Calculated properties

According to r²SCAN, the Mn_Ir + H_i defect complex in Ir (space group Fm-3m) (cell with 108 lattice sites, defect–defect distance 4.30 Å, 1 bridging host atom, H 6-fold coordinated to Ir) has a d$_{min}$(H-Ir) of 1.95 Å.